Computed values

compound & space group & case & theory & remark & result & lab value \\
\hline
La2CaSnO6 & R-3 & Sb atom occupying a Sn lattice site, 1 out of 4 & SevenNet-l3i5 (machine-learned potential) & - & energy of substitution 1.3 eV & - \\
Al4P2AsSb & Cm & - & DFT-PBE & - & cell parameter a 13.47 angstrom; unit-cell parameter b 4.058 angstrom; lattice parameter c 7.026 angstrom; ρ 3.217 g cm⁻³; average nearest-neighbor distance 2.436 angstrom; conventional unit cell angle β 100.0 ° & - \\
BaSrHfTiO6 & I-4 & - & DFT-PBE & - & conduction-band effective mass 0.70 m₀ & - \\
Ga5Al2PAs6 & Cm & Te atom occupying an As lattice site (site 5 of 6), 1 out of 18 & DFT-PBE & doubtful: it includes the strain energy of another functional's geometry & energy of substitution 0.8 eV & - \\
Sc2GaN3(10-10) surface & P-3m1 & film 5.4 angstroms in thickness & DFT-PBEsol & - & E_vac − E_CBM 3.3 eV & - \\
PtSeTe & P3m1 & (11-20) surface, 11.8 Å film & DFT (LDA) & - & WF 5.2 eV & - \\
MgZnO2(11-20) surface & P3m1 & film 4.9 angstroms in thickness & HSE06@PBE & - & computed energy gap 3.7 eV & Mg0.5Zn0.5O (alloy): band gap = 4.5 eV (film, metastable solid solution) \\
KAgCu6O4 & R-3m & - & HSEsol & - & computed energy gap 2.3 eV & - \\
dhcp copper(0001) surface & - & film 4.1 angstroms in thickness & RPBE & doubtful: it includes the strain energy of another functional's geometry & γ_surf 1.1 J/m^2 & Cu (Fm-3m): mean surface energy = 1.67 J/m² \\
AlInN2 & R-3m & (11-20) surface, 9.2 Å film & DFT (LDA) & - & WF 4.7 eV & - \\
MoSiC2 & P63mc & neutral C self-interstitial, supercell size: 32 atoms, reference: pure elements & PET-OMat-S (machine-learned potential) & - & E_f 2.0 eV & - \\
Pb2TeS(11-20) surface & R-3m & film 4.4 angstroms in thickness & PET-MAD-S 1.6 (machine-learned potential) & - & γ_surf 0.2 J/m^2 & - \\